Calculated properties

Crystal  Symmetry  System  Functional  Remark  Result
SnSi5Ge6  Pmm2  V_Si (q = 0) defect (site 1 of 3), relative to the pure elements, supercell of 24 atoms  DFT (r2SCAN)  doubtful: it includes the strain energy of another functional's geometry  E_form 2.63 eV
Zr2PtZn(110) surface  P4mm  9.5 Å thick  DFT (PBEsol)  -  work function φ 4.08 eV
Ag12Sn3Sb  Pmm2  -  DFT (LDA)  -  heat of formation 0.00 eV/atom
Mo2CuNiAl8  P4/mmm  -  DFT (PBEsol)  -  N(E) within ~0.4 eV of EF 0.197 states/eV per atom; Hill-averaged shear modulus GH 69.42 GPa; E_VRH 173.0 GPa; maximum zone-centre phonon frequency ω_max of the modelled cell 426.0 1/cm; alloy formation enthalpy from the I4/mmm parent compounds MoCuAl4 and MoNiAl4 -14.91 meV/atom
MgSiP2O8  Amm2  V_P (q = 0) defect (site 1 of 2), 24-atom simulation cell  PBEsol+D3  -  computed largest gap near EF 2.911 eV; computed E_LUMO − E_HOMO 0.000 eV
ditantalum pentoxide (Ta2O5)  Cmmm  (010)-oriented surface, 13.0 Å thick  DFT (PBEsol)  -  VBM depth below vacuum 5.64 eV
MgSi2  R-3m  -  DFT (r2SCAN)  doubtful  N(E) within ~0.4 eV of EF 0.256 states/eV per atom
TaW(010) surface  Cmmm  13.9 Å thick  WC  doubtful: it includes the strain energy of another functional's geometry  surface formation energy 2.97 J/m²
Hg2SeTe(11-20) surface  P3m1  8.9 Å thick  PBE+D3(BJ)  doubtful: it includes the strain energy of another functional's geometry  surface formation energy 0.24 J/m²
Ga4AlAs5(100) surface  Imm2  4.0 Å thick  DFT (PBEsol)  -  mean distance to the closest neighbouring atom 2.407 Å; film thickness (nucleus to nucleus) 2.529 Å; minimum atomic pair distance r_min 2.406 Å
chalcopyrite silver gallium disulfide(110) surface  -  8.2 Å thick  DFT (PBEsol)  -  VBM depth below vacuum 5.99 eV
TiRuNiAl(110) surface  P4mm  8.6 Å thick  DFT (PBEsol)  -  surface formation energy 2.11 J/m²